{"compound": "NbWB(001) slab", "space_group": "Cmcm", "system": "film 7.9 angstroms in thickness", "method": "r2SCAN", "work function Φ [eV]": 3.8}
{"compound": "NiZnAl4(110) slab", "space_group": "I41/amd", "system": "film 4.1 angstroms in thickness", "method": "r2SCAN", "work function Φ [eV]": 4.4}
{"compound": "Ag2Zn8Ga(001) slab", "space_group": "C2/m", "system": "film 6.3 angstroms in thickness", "method": "r²SCAN+rVV10", "remark": "doubtful: the k-mesh, or the interpolation on it, may be too coarse", "work function Φ [eV]": 4.4}
{"compound": "Au8AgZn6", "system": "(0001) film, about 11 Å thick (on the ordered crystal's own axes)", "method": "WC", "remark": "doubtful: the k-mesh, or the interpolation on it, may be too coarse", "work function Φ [eV]": 4.4}
{"compound": "ScZr7(010) slab", "space_group": "Immm", "system": "film 9.8 angstroms in thickness", "method": "r2SCAN", "work function Φ [eV]": 3.4}
{"compound": "ScIrGa2", "system": "(110)-oriented film, film thickness ~8 Å, plane indexed on the ordered lattice, Y replacing the outermost Sc atoms", "method": "HSE06", "work function Φ [eV]": 3.0}
{"compound": "MoIr3Al2(110) slab", "space_group": "P4/mmm", "system": "film 6.1 angstroms in thickness", "method": "PBEsol", "work function Φ [eV]": 4.9}
{"compound": "Nb2RhCo2(100) slab", "space_group": "P4/mbm", "system": "film 6.7 angstroms in thickness", "method": "r2SCAN", "work function Φ [eV]": 4.1}
{"compound": "gold difluoride", "space_group": "Cmce", "system": "isolated sheet, N = 2 layers", "method": "SOGGA", "work function Φ [eV]": 6.2}
{"compound": "CaPtCuGa2(100) slab", "space_group": "I-4m2", "system": "film 8.2 angstroms in thickness", "method": "PBEsol", "work function Φ [eV]": 3.7}
{"compound": "EuRh2Ge2(100) slab", "space_group": "I4/mmm", "system": "film 4.1 angstroms in thickness", "method": "r2SCAN", "work function Φ [eV]": 4.1}
{"compound": "ZrVSe4", "space_group": "P2/m", "system": "sheet, 2 layers", "method": "rVV10", "work function Φ [eV]": 5.6}
{"compound": "TaMo(100) slab", "space_group": "C2/m", "system": "film 11.9 angstroms in thickness", "method": "MS0", "work function Φ [eV]": 3.9}
{"compound": "indium(I) selenide(0001) slab", "space_group": "P63/mmc", "system": "film 11.3 angstroms in thickness", "method": "r²SCAN+SOC", "work function Φ [eV]": 3.6}
{"compound": "half-Heusler MgCuSb(110) slab", "space_group": "F-43m", "system": "film 4.4 angstroms in thickness", "method": "r2SCAN", "work function Φ [eV]": 3.7}
{"compound": "β1-trinickel silicide(311) slab", "system": "film 5.2 angstroms in thickness", "method": "r2SCAN", "work function Φ [eV]": 4.7}
{"compound": "MgLaZn2In", "space_group": "I-4m2", "system": "(100) surface, 8.8 Å film", "method": "r2SCAN", "work function Φ [eV]": 3.6}
{"compound": "InAu7Ge2(100) slab", "space_group": "I4/mmm", "system": "film 8.7 angstroms in thickness", "method": "optPBE-vdW", "remark": "doubtful: the cells may differ in a second way, such as a distortion that only some of them made, so their differences needn't come from the stated change", "work function Φ [eV]": 4.7}
{"compound": "La2NiGa6", "space_group": "Fm-3m", "system": "(111) surface, 10.2 Å film", "method": "BEEF-vdW", "work function Φ [eV]": 3.9}
{"compound": "BaMgAu(101) slab", "space_group": "P4/nmm", "system": "film 11.9 angstroms in thickness", "method": "WC", "work function Φ [eV]": 3.3}
{"compound": "La2AuAl6Ge4(10-11) slab", "space_group": "R-3m", "system": "film 11.0 angstroms in thickness", "method": "r2SCAN", "work function Φ [eV]": 3.4}
{"compound": "Pd3AgCu2(10-10) slab", "space_group": "P-3m1", "system": "film 7.1 angstroms in thickness", "method": "HSE06", "work function Φ [eV]": 4.8}
{"compound": "Rh2Sn3(11-20) slab", "space_group": "P63/mmc", "system": "film 6.3 angstroms in thickness", "method": "HSE12s", "work function Φ [eV]": 4.6}
{"compound": "Ti3Rh2Pt2", "space_group": "C2/m", "system": "(001) surface, 6.3 Å film", "method": "r²SCAN+SOC", "work function Φ [eV]": 4.5}
{"compound": "YRh2B2C(100) slab", "space_group": "I4/mmm", "system": "film 7.5 angstroms in thickness", "method": "PBEsol", "work function Φ [eV]": 4.5}
{"compound": "RuIr5(110) slab", "space_group": "P4/mmm", "system": "film 7.6 angstroms in thickness", "method": "r²SCAN+SOC", "work function Φ [eV]": 5.5}
{"compound": "Cr4Al", "system": "(110)-oriented film, ~9 Å slab cut parallel to {310} of the cubic parent structure, with V occupying the outermost Cr sites", "method": "r2SCAN", "work function Φ [eV]": 3.8}
{"compound": "CaTl3(311) slab", "space_group": "Pm-3m", "system": "film 8.6 angstroms in thickness", "method": "vdW-DF-C09", "work function Φ [eV]": 3.1}
{"compound": "V2AuS4(100) slab", "space_group": "Imm2", "system": "film 4.7 angstroms in thickness", "method": "r²SCAN+rVV10", "work function Φ [eV]": 5.0}
{"compound": "BiSb3Se4Te2", "system": "Br dopant on a Te site (Br(Te)) (next to 1 Bi and 5 Sb) in a sheet, on 1 of 4 sublattice sites", "method": "HSE06", "work function Φ [eV]": 4.7}
{"compound": "RuCo2Ni2(100) slab", "space_group": "C2/m", "system": "film 7.2 angstroms in thickness", "method": "HSE06", "remark": "doubtful", "work function Φ [eV]": 4.4}
{"compound": "TiWCr2N2(110) slab", "space_group": "P4mm", "system": "film 6.2 angstroms in thickness", "method": "PBEsol", "work function Φ [eV]": 4.1}